Calculated properties

r²SCAN predicts that In3Rh2Ba4 (space group C2/m) has a nearest-neighbour bond length d(Rh–In) of 2.75 Å and a nearest-neighbour bond length d(Ba–Rh) of 3.03 Å.